PBEsol run on Au2HgSiS3Se (Cm, no. 8) finished: B0 = 32 GPa
r2SCAN+D3(BJ)-ATM run on Hf4N3 (C2/m) finished: calculated band gap = 0.00 eV
HSE06 run on NbSiC2 (R3m, no. 160), on the lattice of TiSiC2 finished: density of electronic states g(E) within roughly 0.2 eV on either side of the Fermi level = 0.302 states/eV per atom, average vF = 4.659 10⁵ m/s
PBEsol+D3 run on ordered Mg2SI1.5Br0.5 (Cm, no. 8) finished: hole effective mass (harmonic mean over directions) = 0.520 m₀
HSE06 run on VNb5Sn2 (P-4m2, no. 115) (remark: doubtful: the cells may differ in a second way, such as a distortion that only some of them made, so their differences needn't come from the stated change) finished: density of electronic states g(E) within roughly 0.2 eV on either side of the Fermi level = 0.797 states/eV per atom
r2SCAN run on TbNiC2 (Amm2, no. 38) finished: volume per atom = 12.2 Å³/atom
HISS run on Fe2CoNi4 (Imm2, no. 44) finished: density of electronic states g(E) within roughly 0.2 eV on either side of the Fermi level = 0.302 states/eV per atom, near-EF spin polarization = -40.65 %, maximum site-projected spin moment = 3.298 μ_B
TM run on FePdNi2N (P4/mmm, no. 123) finished: density of electronic states g(E) within roughly 0.2 eV on either side of the Fermi level = 0.745 states/eV per atom, near-EF spin polarization = -49.71 %, maximum site-projected spin moment = 2.839 μ_B
PET-MAD-S 1.6 (machine-learned potential) run on CaCN2 (P63/mmc, no. 194) finished: B0 = 67 GPa
HSE06 run on In4BAs4Sb (R3m, no. 160) finished: calculated band gap = 0.00 eV
HSE06+D3(BJ) run on VZrPt2S8 (P3m1), at 1 GPa finished: calculated band gap = 0.00 eV
r2SCAN+D3(BJ) run on ordered ZrS0.5Se1.5 (P-1, no. 2) finished: hole effective mass (harmonic mean over directions) = 0.312 m₀